Relaxed structures from a DFT study of interstitial O at the C core of the basal 30° Shockley partial in SiC (P63mc)

They can include metastable forms and reference structures, such as a clean host or a free molecule. Learned potentials proposed many of the starting structures, and made any amorphous part.

The defect in the dipole's cell (C448OSi448, charge +2), relaxed in r2SCAN:
897
Lattice="19.1785 -20.1684 -0.681 18.2296 20.1684 0.7312 0 0 12.3107" pbc="T T T"
C 20.721 -0.313 0.016
C 19.068 -2.836 0.144
Si 20.826 -2.203 0.13
C 15.434 -0.333 0.053
C 17.259 -17.955 0.188
Si 20.821 -17.329 0.203
C 20.905 -5.355 0.238
Si 19.113 -4.731 0.218
C 13.762 -2.852 0.22
C 24.438 -2.804 0.192
Si 15.518 -2.218 0.161
Si 26.208 -2.151 0.215
C 15.544 -15.429 0.279
C 20.875 -15.44 0.254
Si 19.106 -14.805 0.26
C 19.134 -12.911 0.289
C 24.493 -12.924 0.32
Si 15.582 -12.276 0.319
Si 20.92 -12.288 0.292
C 15.589 -10.393 0.317
C 20.93 -10.397 0.301
Si 17.368 -9.767 0.296
Si 22.713 -9.767 0.325
C 12.028 -7.864 0.343
C 17.363 -7.875 0.276
C 22.708 -7.864 0.318
Si 15.583 -7.251 0.286
Si 20.921 -7.248 0.281
C 15.57 -5.37 0.252
Si 13.792 -4.737 0.285
Si 24.475 -4.707 0.281
C 13.8 -12.893 0.359
C 10.255 -10.373 0.424
C 26.286 -10.411 0.388
Si 12.033 -9.749 0.368
Si 10.253 -7.238 0.405
Si 26.286 -7.226 0.394
C 10.246 -5.348 0.411
C 26.282 -5.307 0.362
Si 28.07 -9.783 0.452
C 28.067 -7.865 0.475
Si 8.473 -4.741 0.538
Si 29.895 -4.71 0.535
C 31.668 -5.355 0.592
C 29.934 -2.801 0.586
C 8.409 -2.864 0.659
C 3.203 -2.842 0.683
Si 4.98 -2.214 0.681
Si 31.75 -2.196 0.678
Si 10.013 -1.982 0.717
C 5.051 -0.32 0.785
C 31.871 -0.296 0.818
Si 3.304 0.316 0.794
Si 35.412 0.323 0.832
Si 8.483 0.315 0.935
Si 30.147 0.356 0.885
C 3.407 2.206 0.889
C 8.787 2.144 1.049
C 30.199 2.251 1.013
Si 7.002 2.814 0.975
Si 33.738 2.853 0.953
C 7.068 4.696 1.016
Si 5.286 5.345 0.977
Si 7.107 7.85 1.047
Si 28.485 2.99 1.14
Si 10.688 5.265 1.129
Si 32.017 5.39 1.063
C 10.685 7.188 1.129
C 12.479 4.622 1.239
C 28.488 4.838 1.162
Si 26.708 5.44 1.244
C 26.707 7.311 1.235
Si 12.466 7.83 1.204
Si 28.484 7.925 1.171
C 12.461 9.737 1.216
Si 24.922 10.415 1.233
C 24.924 12.294 1.231
Si 12.47 12.911 1.247
O 9.917 -0.403 1.333
C 25.004 2.259 1.33
Si 12.492 2.699 1.326
C 23.184 4.759 1.328
Si 16.073 5.341 1.324
Si 21.401 5.379 1.346
C 16.05 7.237 1.282
C 21.383 7.269 1.313
Si 17.823 7.872 1.305
Si 23.149 7.908 1.29
C 17.813 9.761 1.295
C 23.147 9.784 1.272
Si 14.243 10.376 1.262
Si 19.591 10.399 1.298
C 14.248 12.282 1.283
C 19.597 12.292 1.308
Si 17.821 12.911 1.314
Si 23.151 12.917 1.28
C 17.844 14.802 1.346
C 23.165 14.8 1.316
Si 16.075 15.433 1.339
C 14.335 2.165 1.403
C 19.716 2.216 1.432
Si 17.921 2.835 1.423
Si 23.222 2.876 1.382
C 17.867 4.723 1.357
Si 21.399 15.434 1.351
C 16.12 17.332 1.397
Si 17.912 17.962 1.422
C 23.36 -0.297 1.548
Si 19.822 0.322 1.539
Si 25.076 0.364 1.468
C 17.987 19.859 1.5
C 12.693 -0.388 1.638
C 18.082 -0.324 1.567
Si 14.467 0.276 1.558
C 19.915 -17.957 1.728
Si 18.157 -17.325 1.739
C 16.413 -2.848 1.704
C 21.744 -2.825 1.691
Si 18.166 -2.212 1.67
Si 23.507 -2.188 1.695
C 18.204 -15.436 1.793
Si 16.442 -14.797 1.819
Si 21.776 -14.807 1.804
C 16.464 -12.907 1.849
C 21.809 -12.911 1.831
Si 18.248 -12.285 1.831
C 18.257 -10.399 1.835
Si 20.038 -9.768 1.837
C 14.693 -7.872 1.835
C 20.033 -7.872 1.822
Si 18.25 -7.252 1.809
C 12.896 -5.365 1.845
C 18.235 -5.365 1.769
C 23.588 -5.338 1.82
Si 16.45 -4.739 1.773
Si 21.788 -4.723 1.772
C 27.209 -2.723 1.824
Si 12.839 -2.248 1.764
Si 12.922 -12.259 1.908
Si 23.599 -12.294 1.856
C 12.924 -10.384 1.898
C 23.607 -10.397 1.872
Si 14.701 -9.76 1.859
Si 25.392 -9.77 1.917
C 25.389 -7.855 1.922
Si 12.913 -7.249 1.87
Si 23.599 -7.238 1.862
Si 11.112 -4.735 1.939
Si 27.193 -4.669 1.905
Si 9.362 -9.753 1.97
C 9.36 -7.874 1.951
Si 7.582 -7.261 2.03
Si 28.966 -7.239 2.031
C 28.976 -5.325 2.044
C 11.072 -2.837 1.962
C 7.582 -5.389 2.066
Si 5.814 -4.749 2.132
Si 29.052 -2.171 2.125
Si 32.579 -4.732 2.154
C 5.801 -2.861 2.218
C 32.626 -2.829 2.215
Si 2.33 -2.207 2.236
Si 7.546 -2.236 2.218
Si 34.428 -2.205 2.263
C 2.399 -0.311 2.316
Si 0.65 0.321 2.326
C 7.583 -0.343 2.384
C 29.279 -0.292 2.421
C 34.515 -0.308 2.36
Si 5.884 0.313 2.376
Si 32.771 0.333 2.382
Si 27.649 0.559 2.361
C 6.069 2.198 2.481
C 32.843 2.222 2.485
Si 4.306 2.839 2.453
Si 31.104 2.878 2.549
C 4.371 4.726 2.5
C 9.779 4.638 2.644
C 31.122 4.76 2.607
Si 7.99 5.306 2.577
C 8.002 7.216 2.594
C 27.626 2.378 2.706
Si 9.758 2.725 2.653
Si 29.373 5.437 2.688
C 29.373 7.307 2.702
Si 9.79 7.833 2.658
C 9.785 9.743 2.681
Si 11.568 10.376 2.745
Si 25.856 2.938 2.829
C 25.829 4.801 2.803
Si 13.383 5.292 2.785
Si 24.051 5.41 2.849
C 13.368 7.203 2.754
C 24.043 7.29 2.825
Si 15.147 7.85 2.808
Si 20.489 7.888 2.849
Si 25.814 7.92 2.781
C 15.138 9.747 2.807
C 20.482 9.772 2.835
C 25.814 9.79 2.763
Si 16.919 10.387 2.832
Si 22.256 10.409 2.816
C 11.568 12.29 2.771
C 16.926 12.286 2.847
C 22.261 12.295 2.821
Si 15.148 12.906 2.832
Si 20.488 12.916 2.849
C 11.584 2.106 2.883
C 22.369 2.232 2.941
Si 15.233 2.807 2.933
C 15.187 4.697 2.859
C 20.531 4.737 2.896
Si 18.743 5.36 2.889
C 18.72 7.253 2.851
C 15.172 14.803 2.863
C 20.506 14.802 2.883
Si 18.739 15.434 2.896
C 26.082 -0.243 3.04
C 17.042 2.2 2.967
Si 20.58 2.851 2.956
C 18.778 17.329 2.954
C 15.419 -0.343 3.1
C 20.729 -0.312 3.101
Si 17.161 0.306 3.074
Si 22.465 0.341 3.063
C 19.072 -2.836 3.223
Si 15.505 -2.228 3.226
Si 20.831 -2.202 3.209
Si 11.751 0.223 3.233
C 17.259 -17.956 3.269
Si 20.814 -17.326 3.284
C 20.872 -15.437 3.333
Si 19.103 -14.803 3.338
C 15.572 -5.378 3.327
C 20.906 -5.354 3.317
Si 19.114 -4.731 3.296
C 13.759 -2.878 3.289
C 24.461 -2.789 3.265
Si 26.242 -2.135 3.292
C 15.545 -15.43 3.358
C 13.8 -12.895 3.436
C 19.133 -12.91 3.367
C 24.492 -12.923 3.398
Si 15.583 -12.28 3.396
Si 20.919 -12.288 3.371
C 15.59 -10.399 3.392
C 20.93 -10.397 3.38
Si 12.034 -9.762 3.444
Si 17.369 -9.769 3.374
Si 22.713 -9.767 3.404
C 12.03 -7.884 3.421
C 17.365 -7.878 3.353
C 22.708 -7.864 3.397
Si 15.586 -7.259 3.364
Si 20.921 -7.247 3.36
C 26.287 -5.306 3.436
Si 13.792 -4.76 3.361
Si 24.484 -4.7 3.355
C 10.253 -10.379 3.502
C 26.286 -10.41 3.466
Si 28.07 -9.782 3.53
Si 10.248 -7.275 3.479
Si 26.287 -7.226 3.47
C 10.24 -5.408 3.484
C 28.068 -7.864 3.553
Si 8.465 -4.781 3.601
Si 29.896 -4.718 3.615
Si 10.214 -2.31 3.611
C 31.67 -5.358 3.671
C 8.45 -2.906 3.683
C 29.937 -2.813 3.671
C 3.182 -2.846 3.768
Si 4.947 -2.216 3.771
Si 31.753 -2.198 3.76
C 4.995 -0.323 3.878
C 31.874 -0.298 3.912
Si 3.271 0.32 3.882
Si 8.536 0.261 3.921
Si 35.413 0.322 3.917
Si 30.152 0.362 3.942
C 3.395 2.21 3.971
Si 33.739 2.853 4.031
C 8.785 2.136 4.118
C 30.217 2.245 4.094
Si 7.008 2.806 4.051
C 7.067 4.696 4.092
Si 5.286 5.345 4.055
Si 32.018 5.388 4.14
Si 7.107 7.853 4.126
C 10.183 -0.505 4.174
Si 28.507 2.957 4.205
C 28.486 4.812 4.246
Si 10.693 5.284 4.206
C 10.686 7.199 4.207
C 12.495 4.667 4.322
Si 26.71 5.43 4.321
C 26.707 7.302 4.313
Si 12.469 7.833 4.281
Si 28.483 7.921 4.25
C 12.463 9.739 4.292
C 23.146 9.781 4.35
Si 14.245 10.377 4.34
Si 24.922 10.41 4.31
C 24.923 12.288 4.308
Si 12.472 12.909 4.324
C 25.01 2.274 4.403
Si 12.528 2.771 4.406
C 17.865 4.721 4.432
C 23.185 4.76 4.404
Si 16.07 5.338 4.398
Si 21.401 5.38 4.422
C 16.048 7.235 4.358
C 21.383 7.268 4.39
Si 17.822 7.872 4.382
Si 23.15 7.905 4.366
C 17.813 9.761 4.373
Si 19.59 10.399 4.376
C 14.25 12.282 4.361
C 19.597 12.291 4.387
Si 17.821 12.911 4.392
Si 23.15 12.912 4.359
C 17.844 14.802 4.426
C 23.158 14.791 4.397
Si 16.075 15.432 4.419
Si 21.393 15.431 4.432
Si 25.123 0.399 4.52
C 14.357 2.178 4.479
C 19.714 2.215 4.507
Si 17.917 2.833 4.497
Si 23.222 2.88 4.456
C 16.119 17.331 4.478
Si 17.911 17.962 4.505
C 18.067 -0.323 4.639
C 23.407 -0.291 4.624
Si 14.536 0.285 4.623
Si 19.815 0.321 4.614
C 17.987 19.859 4.587
Si 18.163 -2.211 4.743
C 12.841 -0.379 4.689
C 19.915 -17.958 4.81
Si 18.158 -17.325 4.82
C 18.234 -5.365 4.846
Si 16.449 -4.74 4.849
Si 21.793 -4.721 4.847
C 16.408 -2.848 4.774
C 21.759 -2.82 4.766
Si 12.884 -2.268 4.831
Si 23.525 -2.186 4.769
C 18.205 -15.437 4.872
Si 16.442 -14.798 4.898
Si 21.779 -14.81 4.882
C 16.464 -12.908 4.928
C 21.81 -12.913 4.909
Si 18.248 -12.286 4.91
Si 23.601 -12.297 4.935
C 18.257 -10.4 4.914
Si 14.707 -9.773 4.937
Si 20.038 -9.768 4.915
C 14.707 -7.892 4.913
C 20.033 -7.872 4.9
Si 12.931 -7.284 4.947
Si 18.25 -7.253 4.886
Si 23.601 -7.238 4.938
C 12.932 -5.422 4.922
C 23.593 -5.335 4.895
C 27.202 -2.736 4.907
Si 12.921 -12.265 4.987
C 12.925 -10.392 4.977
C 23.608 -10.399 4.95
Si 25.393 -9.77 4.995
C 9.359 -7.887 5.035
C 25.39 -7.854 4.999
Si 11.157 -4.841 5.002
Si 27.19 -4.679 4.983
C 11.175 -3.016 4.988
Si 9.361 -9.761 5.051
Si 7.582 -7.271 5.109
Si 28.966 -7.243 5.11
C 7.582 -5.4 5.141
C 28.974 -5.329 5.123
Si 5.818 -4.753 5.204
Si 32.579 -4.734 5.233
Si 7.584 -2.249 5.246
Si 29.028 -2.188 5.189
C 5.824 -2.866 5.276
C 32.625 -2.831 5.297
Si 2.329 -2.208 5.322
Si 34.428 -2.206 5.344
C 7.588 -0.361 5.382
C 2.399 -0.313 5.413
C 29.181 -0.277 5.43
C 34.514 -0.309 5.444
Si 0.65 0.32 5.416
Si 5.9 0.303 5.424
Si 32.771 0.333 5.46
Si 4.315 2.833 5.53
C 6.08 2.188 5.554
C 32.845 2.222 5.568
Si 31.111 2.879 5.626
C 4.376 4.721 5.577
Si 7.997 5.302 5.649
Si 27.623 0.544 5.743
Si 9.79 2.727 5.703
C 9.791 4.641 5.714
C 31.123 4.758 5.687
C 8.004 7.214 5.67
Si 9.79 7.834 5.737
C 27.604 2.341 5.774
Si 29.371 5.428 5.765
C 13.37 7.213 5.837
C 29.371 7.299 5.781
C 9.786 9.744 5.76
C 25.813 9.785 5.841
Si 11.569 10.375 5.823
C 11.568 12.289 5.848
C 10.239 -0.524 5.904
C 11.636 2.137 5.939
Si 25.831 2.942 5.915
C 15.189 4.702 5.94
C 25.828 4.798 5.883
Si 13.389 5.308 5.873
Si 24.047 5.41 5.928
C 18.719 7.253 5.927
C 24.042 7.288 5.904
Si 15.149 7.854 5.887
Si 20.489 7.888 5.927
Si 25.814 7.915 5.858
C 15.139 9.749 5.885
C 20.482 9.771 5.913
Si 16.92 10.388 5.91
Si 22.257 10.407 5.895
C 16.926 12.286 5.926
C 22.262 12.293 5.902
Si 15.149 12.906 5.91
Si 20.488 12.915 5.928
C 15.172 14.802 5.942
C 17.045 2.203 6.048
C 22.372 2.234 6.015
Si 15.239 2.813 6.014
Si 20.58 2.852 6.03
C 20.531 4.738 5.972
Si 18.742 5.361 5.964
C 20.506 14.801 5.965
Si 18.739 15.433 5.977
C 18.777 17.329 6.039
Si 22.479 0.344 6.134
C 15.421 -0.337 6.197
C 20.741 -0.31 6.167
C 26.072 -0.261 6.164
Si 11.88 0.247 6.154
Si 17.165 0.309 6.163
C 17.259 -17.956 6.35
C 19.082 -2.835 6.291
C 24.458 -2.793 6.348
Si 15.519 -2.224 6.305
Si 20.839 -2.201 6.281
Si 20.824 -17.331 6.362
C 15.545 -15.43 6.437
C 20.878 -15.442 6.411
Si 19.108 -14.806 6.416
C 19.135 -12.912 6.445
Si 20.922 -12.29 6.449
C 17.367 -7.88 6.432
Si 15.588 -7.261 6.441
Si 20.923 -7.247 6.436
C 15.577 -5.379 6.406
C 20.909 -5.354 6.392
Si 13.798 -4.761 6.435
Si 19.118 -4.731 6.371
Si 24.482 -4.705 6.435
C 13.775 -2.875 6.365
Si 10.256 -2.331 6.444
Si 26.239 -2.169 6.387
C 13.801 -12.897 6.516
C 24.497 -12.932 6.475
Si 15.584 -12.281 6.476
C 15.591 -10.401 6.474
C 20.931 -10.399 6.458
C 26.287 -10.412 6.544
Si 12.035 -9.767 6.525
Si 17.37 -9.77 6.453
Si 22.714 -9.768 6.481
C 12.033 -7.891 6.5
C 22.71 -7.864 6.473
Si 26.286 -7.229 6.548
C 26.285 -5.31 6.515
C 10.252 -10.381 6.583
Si 28.071 -9.784 6.609
C 28.068 -7.866 6.632
Si 10.251 -7.285 6.564
C 10.248 -5.423 6.561
C 31.666 -5.355 6.749
Si 8.479 -4.785 6.665
Si 29.891 -4.715 6.691
C 8.489 -2.909 6.719
C 29.924 -2.799 6.743
C 3.207 -2.844 6.844
Si 4.986 -2.219 6.841
Si 31.743 -2.201 6.834
Si 8.667 0.236 6.805
C 5.058 -0.328 6.96
C 31.84 -0.298 6.975
Si 3.311 0.313 6.967
Si 35.411 0.322 6.998
Si 30.127 0.379 7.025
C 3.411 2.203 7.049
Si 7.043 2.78 7.115
Si 33.74 2.853 7.112
Si 5.297 5.333 7.13
C 8.843 2.104 7.168
C 30.206 2.25 7.169
C 7.084 4.677 7.165
Si 32.018 5.387 7.22
Si 7.109 7.849 7.203
Si 28.499 2.952 7.301
C 28.476 4.802 7.32
Si 10.695 5.278 7.286
C 10.686 7.196 7.285
Si 28.482 7.919 7.329
C 12.496 4.665 7.408
Si 26.703 5.431 7.404
C 16.049 7.239 7.437
C 26.706 7.301 7.392
Si 12.469 7.833 7.363
Si 23.149 7.905 7.445
C 12.462 9.739 7.372
C 23.147 9.781 7.428
Si 14.245 10.377 7.418
Si 24.922 10.409 7.389
C 14.248 12.283 7.439
C 24.926 12.287 7.388
Si 12.47 12.91 7.402
Si 23.153 12.913 7.438
C 25.002 2.272 7.487
Si 12.529 2.766 7.488
Si 23.213 2.881 7.537
C 17.867 4.725 7.51
C 23.183 4.761 7.484
Si 16.073 5.343 7.477
Si 21.398 5.381 7.5
C 21.382 7.268 7.468
Si 17.823 7.873 7.46
C 17.814 9.762 7.451
Si 19.591 10.399 7.454
C 19.597 12.291 7.466
Si 17.821 12.91 7.471
C 17.843 14.801 7.505
C 23.167 14.794 7.476
Si 16.074 15.432 7.498
Si 21.402 15.432 7.51
Si 25.098 0.397 7.639
C 14.354 2.18 7.561
C 19.719 2.218 7.582
Si 17.923 2.838 7.574
C 16.119 17.33 7.559
Si 17.911 17.961 7.586
C 18.093 -0.322 7.705
C 23.391 -0.293 7.703
Si 14.493 0.289 7.71
Si 19.828 0.324 7.683
C 17.984 19.858 7.671
C 16.441 -2.85 7.836
C 21.752 -2.82 7.845
Si 18.183 -2.21 7.812
C 12.722 -0.372 7.766
C 19.921 -17.96 7.886
Si 18.162 -17.326 7.897
C 18.208 -15.438 7.949
C 18.24 -5.367 7.922
Si 16.459 -4.741 7.923
Si 21.791 -4.722 7.926
Si 12.876 -2.25 7.884
Si 23.517 -2.188 7.852
Si 16.444 -14.798 7.976
Si 21.788 -14.817 7.959
C 16.466 -12.908 8.007
C 21.814 -12.918 7.986
Si 18.25 -12.287 7.988
Si 23.604 -12.301 8.011
C 18.259 -10.401 7.992
C 23.609 -10.402 8.027
Si 14.703 -9.766 8.015
Si 20.039 -9.769 7.992
C 14.699 -7.881 7.99
C 20.035 -7.873 7.976
Si 12.92 -7.265 8.023
Si 18.253 -7.254 7.964
Si 23.6 -7.239 8.016
C 12.912 -5.387 7.995
C 23.59 -5.337 7.974
C 11.12 -2.881 7.978
C 27.194 -2.743 7.992
Si 12.921 -12.264 8.065
C 12.924 -10.39 8.058
Si 9.364 -9.755 8.134
Si 25.393 -9.773 8.073
C 9.366 -7.877 8.123
C 25.39 -7.856 8.077
Si 11.136 -4.774 8.062
Si 27.187 -4.685 8.065
Si 7.588 -7.265 8.187
Si 28.966 -7.242 8.188
C 7.597 -5.395 8.217
C 28.973 -5.326 8.201
Si 5.836 -4.747 8.28
Si 32.576 -4.731 8.311
C 5.874 -2.855 8.349
Si 7.662 -2.258 8.307
Si 29.017 -2.188 8.273
C 32.618 -2.827 8.373
Si 2.343 -2.208 8.396
Si 34.422 -2.206 8.42
C 7.833 -0.371 8.425
C 2.417 -0.314 8.485
C 29.151 -0.272 8.507
C 34.496 -0.307 8.518
Si 0.662 0.318 8.49
Si 6.035 0.286 8.479
Si 32.75 0.336 8.539
C 6.121 2.171 8.625
C 32.836 2.222 8.644
Si 4.34 2.816 8.603
Si 31.102 2.88 8.714
C 4.388 4.709 8.654
Si 7.999 5.292 8.727
C 8.005 7.207 8.748
Si 9.786 2.701 8.784
C 9.79 4.622 8.792
C 31.119 4.758 8.764
Si 29.368 5.427 8.846
Si 9.79 7.829 8.816
C 9.786 9.74 8.838
Si 27.606 0.546 8.912
C 27.593 2.341 8.864
C 13.369 7.208 8.919
C 29.37 7.298 8.856
Si 25.813 7.919 8.938
C 25.815 9.79 8.92
Si 11.568 10.375 8.902
C 11.567 12.289 8.927
C 11.616 2.096 9.017
Si 25.821 2.942 9.006
C 15.192 4.707 9.017
C 25.824 4.799 8.964
Si 13.387 5.3 8.956
Si 18.741 5.362 9.044
Si 24.045 5.412 9.008
C 18.719 7.254 9.006
C 24.042 7.29 8.982
Si 15.148 7.852 8.966
Si 20.489 7.889 9.005
C 15.138 9.748 8.963
C 20.483 9.772 8.991
Si 16.919 10.387 8.988
Si 22.257 10.409 8.973
C 16.925 12.286 9.003
C 22.264 12.295 8.979
Si 15.147 12.906 8.988
Si 20.49 12.916 9.006
C 15.169 14.803 9.019
C 20.511 14.803 9.042
C 17.054 2.207 9.122
C 22.364 2.234 9.094
Si 15.246 2.821 9.091
Si 20.577 2.853 9.11
C 20.529 4.739 9.051
Si 18.743 15.434 9.054
C 18.787 17.329 9.114
C 15.465 -0.333 9.236
C 20.723 -0.311 9.244
C 26.043 -0.266 9.236
Si 17.191 0.314 9.217
Si 22.457 0.341 9.216
Si 11.877 0.214 9.349
C 17.259 -17.956 9.423
Si 20.832 -17.335 9.436
C 13.839 -2.88 9.379
C 19.072 -2.834 9.376
C 24.451 -2.796 9.428
Si 15.558 -2.22 9.353
Si 20.829 -2.201 9.362
C 15.545 -15.429 9.513
C 20.881 -15.445 9.487
Si 19.11 -14.808 9.493
C 19.136 -12.913 9.522
Si 20.923 -12.291 9.525
C 20.931 -10.4 9.535
Si 17.37 -9.769 9.53
C 17.367 -7.879 9.508
Si 15.588 -7.258 9.518
Si 20.922 -7.248 9.514
C 15.58 -5.379 9.48
C 20.906 -5.355 9.47
Si 13.807 -4.753 9.502
Si 19.115 -4.731 9.451
Si 24.479 -4.706 9.515
Si 10.261 -2.369 9.532
Si 26.23 -2.167 9.472
C 13.801 -12.894 9.593
C 24.497 -12.932 9.553
Si 15.583 -12.278 9.553
C 15.589 -10.395 9.551
C 26.287 -10.414 9.622
Si 12.035 -9.754 9.603
Si 22.713 -9.769 9.558
C 12.033 -7.872 9.579
C 22.709 -7.865 9.551
Si 10.261 -7.244 9.645
Si 26.285 -7.229 9.627
C 26.283 -5.311 9.595
C 10.255 -10.375 9.661
Si 28.07 -9.785 9.686
C 28.067 -7.866 9.709
C 10.266 -5.358 9.654
C 31.664 -5.353 9.826
Si 8.478 -4.777 9.755
Si 29.888 -4.709 9.772
C 8.5 -2.913 9.829
C 29.918 -2.79 9.824
C 3.222 -2.84 9.917
Si 5.009 -2.218 9.911
Si 31.736 -2.196 9.914
C 5.114 -0.325 10.008
Si 3.341 0.31 10.025
C 10.325 -0.623 10.123
C 31.823 -0.293 10.056
Si 8.679 0.224 10.072
Si 35.411 0.323 10.068
Si 30.099 0.382 10.146
C 3.424 2.199 10.122
C 30.194 2.256 10.25
Si 7.042 2.782 10.198
Si 33.738 2.854 10.188
C 7.082 4.677 10.245
Si 5.298 5.332 10.209
C 8.826 2.106 10.26
Si 32.018 5.389 10.297
Si 7.11 7.846 10.281
Si 28.478 2.958 10.402
C 28.477 4.812 10.396
Si 10.692 5.262 10.366
C 10.686 7.185 10.364
Si 12.467 7.83 10.441
Si 28.483 7.924 10.405
C 12.491 4.638 10.488
Si 26.703 5.436 10.483
C 16.049 7.237 10.516
C 21.383 7.27 10.546
C 26.706 7.307 10.469
Si 17.823 7.872 10.539
Si 23.149 7.908 10.523
C 12.461 9.737 10.45
C 17.813 9.761 10.529
C 23.148 9.785 10.505
Si 14.243 10.376 10.496
Si 19.591 10.399 10.532
Si 24.923 10.416 10.468
C 14.247 12.283 10.517
C 19.597 12.292 10.542
C 24.928 12.297 10.468
Si 12.468 12.911 10.48
Si 17.821 12.911 10.548
Si 23.155 12.918 10.514
C 14.374 2.193 10.637
C 24.991 2.264 10.566
Si 12.519 2.726 10.569
Si 23.213 2.879 10.616
C 17.866 4.724 10.591
C 23.181 4.761 10.562
Si 16.072 5.34 10.558
Si 21.398 5.381 10.579
C 17.844 14.802 10.58
C 23.173 14.801 10.551
Si 16.075 15.433 10.574
Si 21.407 15.435 10.585
C 16.12 17.331 10.631
Si 25.074 0.377 10.72
C 19.716 2.216 10.664
Si 17.921 2.836 10.656
Si 17.913 17.962 10.658
C 17.985 19.858 10.739
C 12.971 -0.363 10.78
C 18.07 -0.32 10.795
C 23.358 -0.293 10.766
Si 14.617 0.314 10.766
Si 19.816 0.322 10.768
C 16.41 -2.843 10.932
C 21.743 -2.824 10.923
Si 13.02 -2.241 10.9
Si 18.165 -2.209 10.901
Si 23.504 -2.184 10.928
C 19.922 -17.96 10.959
Si 18.161 -17.326 10.971
C 18.207 -15.438 11.025
Si 21.783 -14.813 11.036
Si 18.25 -7.252 11.041
C 18.234 -5.364 11.001
Si 16.449 -4.737 11.005
Si 21.788 -4.723 11.004
C 11.298 -2.811 10.964
Si 16.443 -14.798 11.053
C 16.465 -12.907 11.083
C 21.812 -12.916 11.064
Si 12.922 -12.257 11.142
Si 18.249 -12.286 11.065
Si 23.602 -12.298 11.088
C 12.924 -10.381 11.134
C 18.258 -10.399 11.069
C 23.608 -10.4 11.104
Si 14.702 -9.758 11.093
Si 20.038 -9.768 11.069
C 14.696 -7.871 11.068
C 20.033 -7.872 11.054
Si 12.918 -7.241 11.102
Si 23.599 -7.24 11.094
C 12.912 -5.358 11.076
C 23.587 -5.34 11.051
Si 27.188 -4.679 11.144
C 27.194 -2.741 11.067
Si 25.393 -9.772 11.15
Si 9.365 -9.745 11.208
C 9.365 -7.862 11.193
C 25.389 -7.856 11.156
Si 11.147 -4.688 11.184
Si 7.587 -7.253 11.27
Si 28.966 -7.24 11.265
C 7.595 -5.375 11.308
C 28.973 -5.326 11.279
Si 5.831 -4.739 11.362
Si 32.578 -4.731 11.387
C 5.863 -2.85 11.433
C 32.623 -2.827 11.445
Si 7.644 -2.233 11.415
Si 29.015 -2.161 11.365
Si 2.344 -2.207 11.465
Si 34.425 -2.205 11.493
C 10.715 -1.383 11.491
C 2.423 -0.312 11.543
C 7.739 -0.343 11.594
C 29.142 -0.257 11.631
C 34.506 -0.306 11.586
Si 0.663 0.319 11.556
Si 5.981 0.298 11.587
Si 32.762 0.337 11.611
C 6.101 2.185 11.709
C 32.838 2.224 11.717
Si 4.327 2.826 11.683
C 4.382 4.716 11.732
Si 31.1 2.881 11.79
C 31.12 4.761 11.839
Si 7.997 5.292 11.807
C 8.005 7.207 11.826
C 27.586 2.381 11.936
Si 9.767 2.682 11.866
C 9.787 4.61 11.875
Si 29.371 5.438 11.919
C 29.373 7.308 11.931
Si 9.79 7.828 11.892
C 9.785 9.74 11.915
C 25.819 4.808 12.04
Si 13.382 5.29 12.032
C 13.368 7.202 11.994
Si 15.147 7.849 12.044
Si 25.814 7.924 12.014
C 15.137 9.747 12.04
C 25.816 9.795 11.996
Si 11.567 10.375 11.979
Si 22.257 10.41 12.05
C 11.567 12.29 12.004
C 11.575 1.991 12.082
Si 25.831 2.946 12.07
C 15.189 4.703 12.101
C 20.53 4.738 12.129
Si 18.743 5.361 12.122
Si 24.045 5.415 12.085
C 18.72 7.254 12.084
C 24.041 7.294 12.059
Si 20.489 7.889 12.083
C 20.483 9.773 12.068
Si 16.919 10.387 12.065
C 16.925 12.285 12.08
C 22.263 12.297 12.054
Si 15.147 12.906 12.065
Si 20.489 12.917 12.081
C 15.17 14.803 12.095
C 20.51 14.804 12.116
Si 18.743 15.435 12.129
C 25.951 -0.285 12.242
Si 11.903 0.036 12.244
C 17.047 2.204 12.207
C 22.365 2.232 12.175
Si 15.238 2.815 12.178
Si 20.578 2.852 12.19
C 18.787 17.331 12.186
Si 17.173 0.31 12.328
Si 22.457 0.339 12.29
Si 27.583 0.563 12.293
